At the r2SCAN meta-GGA level, a (011)-oriented K6Si10O23 surface (space group Amm2) (remark: may be polar) shows a surface energy γ of 1.49 J m⁻².